DFT results

Q: What does HSEsol give for monoclinic Se3 Te2 Zn5 (No. 12) (at the lattice parameters of Sn5Se3Te2)?
A: The theoretical smallest direct gap is 1.232 eV.

Q: What does HISS give for rhombohedral indium aluminum arsenide In2Al3As5 (No. 166)?
A: The theoretical band gap is 0.0 eV.